Simulation summary

| crystal | space group | case | theory | remark | result |
|---|---|---|---|---|---|
| YLuO$_{3}$ | R3c | +0.75% uniaxial strain along [11-20] | GGA-PBEsol | doubtful | hole mass (harmonic mean over directions) 1.773 m_e |
| FeTe (iron monotelluride) | - | free-standing 2D crystal | WC | - | net moment 1.18 μB/atom |
| HfSn$_{2}$S$_{3}$Se$_{3}$ | P3m1 | - | PBE+D3(BJ) | - | calculated band gap 0.63 eV |
| InGa$_{3}$Al$_{2}$P$_{6}$ | P3m1 | - | r²SCAN | - | mean electron mass 0.40 m_e |
| Cu$_{2}$O (dicopper oxide) | Pn-3m | +1.5% biaxial strain in the (001) plane | rigid-ion Morse (force field) | - | energy relative to the unstrained cell -0.478 meV/atom; mean in-plane stress, positive in tension -0.406 GPa |
| NaCl-type caesium bromide | - | -3% biaxial strain in the (001) plane | r²SCAN | - | energy relative to the unstrained cell 10.40 meV/atom; mean in-plane stress, positive in tension -1.213 GPa |
| BaNiSe$_{2}$ | R-3m | -1% biaxial strain in the (0001) plane | GGA-PBEsol | - | volume 23.3 Å³/atom |
| K$_{2}$FI | P4/mmm | at 1 GPa | GGA-PBEsol | - | volume 25.9 Å³/atom |